Calculated properties

When Nd/Al co-doped CaTiO₃ perovskite (6 Nd replacing Ca and 6 Al replacing Ti per 8 f.u.) (single SQS realization in space group Pm, no external stress, a ≤ b ≤ c in the pseudocubic frame) is calculated with PBEsol on r²SCAN+rVV10 geometries (remark: not checked against measurements), the average oxygen Born charge along a is -2.51 e, the mean Born charge of oxygen in the b direction is -2.52 e and the average c-axis Born charge of oxygen is -2.51 e.
When N-substituted SrZrO₃ perovskite (2 N replacing O, 1 O vacancy, 8-f.u. cell) (most stable configuration found, fully relaxed, P1 symmetry, pseudocubic a ≤ b ≤ c) is calculated with PBEsol on r²SCAN+rVV10 geometries (remark: not checked against measurements), the average oxygen Born charge along a is -2.90 e, the mean Born charge of oxygen in the b direction is -2.64 e, the average c-axis Born charge of oxygen is -2.85 e, the average nitrogen Born charge along a is -1.95 e, the mean Born charge of nitrogen in the b direction is -3.57 e and the average c-axis Born charge of nitrogen is -3.52 e.